bare W(110), reaction C4H9* + NH3 → C4H10 + NH2* at a full inhibitor layer of butanethiol (bound by BuSH → C4H9* + S* + ½ H2; 2.7 per nm²), 1.48 nm² cell, gas at 10 Pa by transition-state theory on rev-vdW-DF2//r²SCAN+rVV10 (remark: r2SCAN+rVV10 missed its lab check on layers' densities and losses; includes a rearrangement of the surface) → activation energy of the reaction from the adsorbed state, from the local Arrhenius slope at 250 °C 0.81 eV, lg(k/s⁻¹) for the reaction starting from the adsorbed state, 250 °C 6.0
clean TiN(100), reaction Hthd → thd* + H* (by O-H scission, with the H going to the surface's N; Hthd = 2,2,6,6-tetramethyl-3,5-heptanedione (enol)), 1.78 nm² cell, gas at 10 Pa by transition-state theory on rev-vdW-DF2//r²SCAN+rVV10 (remark: this method missed its lab check on sticking probabilities; a structure isn't fully relaxed; the path was followed in a higher electronic state) → activation energy of the reaction from the adsorbed state, from the local Arrhenius slope at 250 °C 0.76 eV, lg(k/s⁻¹) for the reaction starting from the adsorbed state, 250 °C 7.1, log10 of the rate constant of the reverse reaction in s⁻¹ at 250 °C 7.5, log₁₀ of the forward reaction rate per surface site (s⁻¹) at 250 °C, back reaction ignored 4.2
a-Si₃N₄ surface bearing 4.3 NH₂ groups and 4.3 NH groups per nm², reaction N-H* + Ti(NMe2)4 → N-Ti(NMe2)3* + HNMe2 (Ti(NMe2)4 = tetrakis(dimethylamido)titanium) at a full inhibitor layer of acetic acid (bound by AcOH + NH2* → C2H3O2* + NH3; 4.3 per nm²), 1.16 nm² cell, gas at 10 Pa by transition-state theory on rev-vdW-DF2//r²SCAN+rVV10 (remark: not checked against measurements; its edge-sharing tetrahedra may be unusually reactive; one patch of a glass that a learned potential made; the slab has a lower form; with estimated vibrations) → activation energy of the reaction from the adsorbed state, from the local Arrhenius slope at 250 °C 1.48 eV, lg(k/s⁻¹) for the reaction starting from the adsorbed state, 250 °C -4.1, log10 γ (γ = reaction probability per collision) at 250 °C -18.0
non-crystalline SiO₂ with 4.1 surface OH groups per square nanometer, reaction O-H* + Ru(tmm)(CO)3 → O-Ru(CO)3(tmm·H)* (Ru(tmm)(CO)3 = tricarbonyl(trimethylenemethane)ruthenium) at a full inhibitor layer of 1,2,4-triazole (bound by triazole + OH* → C2H2N3* + H2O; 3.4 per nm²), less one molecule per cell,, 1.45 nm² cell, gas at 10 Pa by transition-state theory on optB88-vdW//r²SCAN+rVV10 (remark: not checked against measurements; one patch of a glass that a learned potential made; the slab has a lower form; with estimated vibrations) → activation energy of the reaction from the adsorbed state, from the local Arrhenius slope at 250 °C 1.34 eV, lg(k/s⁻¹) for the reaction starting from the adsorbed state, 250 °C -0.1, log10 of the rate constant of the reverse reaction in s⁻¹ at 250 °C 2.4, log₁₀ of the forward reaction rate per surface site (s⁻¹) at 250 °C, back reaction ignored -6.4
pristine Ru(0001), reaction Ru(EtCp)2 → C14H17Ru* + H* (by C-H scission; Ru(EtCp)2 = bis(ethylcyclopentadienyl)ruthenium) at a full inhibitor layer of ethanethiol (bound by EtSH → C2H5S* + ½ H2; 6.3 per nm²), less one molecule per cell,, 1.57 nm² cell, gas at 10 Pa by transition-state theory on optB88-vdW//r²SCAN+rVV10 (remark: not checked against measurements; an unconfirmed saddle; with estimated vibrations) → activation energy of the reaction from the adsorbed state, from the local Arrhenius slope at 250 °C 0.99 eV, lg(k/s⁻¹) for the reaction starting from the adsorbed state, 250 °C 3.3, log10 of the rate constant of the reverse reaction in s⁻¹ at 250 °C 9.1, log10 γ (γ = reaction probability per collision) at 250 °C -8.5
pristine Cu(111), reaction C6H4N3* + H2O → benzotriazole + OH* at a full inhibitor layer of benzotriazole (bound by benzotriazole → C6H4N3* + ½ H2; 4.7 per nm²), 1.48 nm² cell, gas at 10 Pa by transition-state theory on optB88-vdW//r²SCAN+rVV10 (remark: r2SCAN+rVV10 missed its lab check on layers' densities and losses; includes a rearrangement of the surface) → activation energy of the reaction from the adsorbed state, from the local Arrhenius slope at 250 °C 0.02 eV, lg(k/s⁻¹) for the reaction starting from the adsorbed state, 250 °C 13.0
Cl-terminated Si(100)-(2×1), one Cl per surface dimer atom, reaction Cl* + SiH3Cl → H* + SiH2Cl2, 1.18 nm² cell, gas at 10 Pa by transition-state theory on HSE06-D3(BJ)//r²SCAN+rVV10 (remark: r2SCAN+rVV10 missed its lab check on sticking probabilities) → activation energy of the reaction from the adsorbed state, from the local Arrhenius slope at 250 °C 1.43 eV, lg(k/s⁻¹) for the reaction starting from the adsorbed state, 250 °C -2.7, log10 of the rate constant of the reverse reaction in s⁻¹ at 250 °C -3.5, log10 γ (γ = reaction probability per collision) at 250 °C -16.0
non-crystalline HfO₂ with 6.7 surface OH groups per square nanometer, reaction [C2H5O]* + HfCl4 → Cl* + [C2H5O]HfCl3 at a full inhibitor layer of ethanol (bound by EtOH + OH* → C2H5O* + H2O; 5.9 per nm²), less one molecule per cell,, 1.19 nm² cell, gas at 10 Pa by transition-state theory on optB88-vdW//r²SCAN+rVV10 (remark: not checked against measurements; from a constrained structure, not a true saddle; one patch of a glass that a learned potential made; the top may be a constrained point on the way into the layer; with estimated vibrations) → activation energy of the reaction from the adsorbed state, from the local Arrhenius slope at 250 °C 0.21 eV, lg(k/s⁻¹) for the reaction starting from the adsorbed state, 250 °C 10.0, log10 γ (γ = reaction probability per collision) at 250 °C -0.4
pristine Mo(110), reaction Hf(NMe2)4 → C8H23HfN4* + H* (by C-H scission; Hf(NMe2)4 = tetrakis(dimethylamido)hafnium) at a full inhibitor layer of acetic acid (bound by AcOH → C2H3O* + O* + ½ H2; 3.9 per nm²), less one molecule per cell,, 1.54 nm² cell, gas at 10 Pa by transition-state theory on optB88-vdW//r²SCAN+rVV10 (remark: not checked against measurements; an unconfirmed saddle; with estimated vibrations) → activation energy of the reaction from the adsorbed state, from the local Arrhenius slope at 250 °C 0.37 eV, lg(k/s⁻¹) for the reaction starting from the adsorbed state, 250 °C 9.5, log10 of the rate constant of the reverse reaction in s⁻¹ at 250 °C 1.9, log10 γ (γ = reaction probability per collision) at 250 °C 0.0
non-crystalline Al₂O₃ with 7.2 surface OH groups per square nanometer, reaction [CH3O3S]* + MoO2Cl2 → Cl* + [CH3O3S]MoO2Cl at a full inhibitor layer of methanesulfonic acid (bound by MeSO3H + OH* → CH3SO3* + H2O; 3.6 per nm²), 1.11 nm² cell, gas at 10 Pa by transition-state theory on r²SCAN+rVV10 (remark: not checked against measurements; from a constrained structure, not a true saddle; one patch of a glass that a learned potential made; the slab has a lower form; the true top may be higher; with estimated vibrations) → activation energy of the reaction from the adsorbed state, from the local Arrhenius slope at 400 °C 1.09 eV, log10(ν / s⁻¹) of the reaction out of the adsorbed state at 400 °C 13.2, lg(k/s⁻¹) for the reaction starting from the adsorbed state, 400 °C 5.0, log10 γ (γ = reaction probability per collision) at 400 °C -6.5
hydroxylated monoclinic ZrO2(-111), with 4.5 bridging OH per nm², reaction O-H* + HfCl4 → O-HfCl3* + HCl at a full inhibitor layer of butanal (bound by butanal + H* → C4H9O*; 3.0 per nm²), less one molecule per cell,, 1.33 nm² cell, gas at 10 Pa by transition-state theory on ωB97M-V//r²SCAN+rVV10 (remark: not checked against measurements; from a constrained structure, not a true saddle; the true top may be higher; with estimated vibrations) → activation energy of the reaction from the adsorbed state, from the local Arrhenius slope at 250 °C 0.55 eV, lg(k/s⁻¹) for the reaction starting from the adsorbed state, 250 °C 7.8, log10 γ (γ = reaction probability per collision) at 250 °C 0.0